DFT results

1. WV3Se8, neutral vacancy on the vanadium sublattice (site 3 of 3) in a sheet, 36-atom cell: DFT-r2SCAN work function Φ 5.26 eV
2. monoclinic Cs2BeO2 (space group C2/m): DFT (LDA) hole eff. mass (directional harmonic avg.) 4.268 m_e
3. triclinic Sn4GeSSe9 (space group P1), neutral native sulfur interstitial, 30-atom cell: HSE06+D3(BJ) calculated ε(lowest unoccupied) − ε(highest occupied) 0.000 eV
4. monoclinic Cu2HfSe3 (space group P21/m), neutral vacancy on the selenium sublattice (next to 3 Cu and 1 Hf), 24-atom cell, from the pure elements: MACE-MPA-0+D3(BJ) (machine-learned potential) formation energy 3.14 eV
5. monoclinic AuAsTe (space group Cm), (010) facet, 8.0 Å film: HSE03+SOC DOS near EF (about ±0.2 eV) 0.270 states/eV per atom
6. orthorhombic cadmium gallate (space group Ama2): DFT-r2SCAN length of lattice vector a 8.334 Å, cell length b 8.451 Å, cell parameter along the c axis 5.270 Å
7. monoclinic Cu2HfS3 (space group P21/m): DFT-r2SCAN length of lattice vector a 6.152 Å, cell length b 3.681 Å, cell parameter along the c axis 10.12 Å, ρ_calc 5.840 g/cc, average nearest-neighbor distance ⟨dNN⟩ 2.303 Å, lattice angle β of the conventional cell 94.22 °
8. monoclinic K2Cd3SnP4 (space group Cm), (010) facet, 4.3 Å film: DFT-HSE06 calculated direct gap Eg,dir 1.610 eV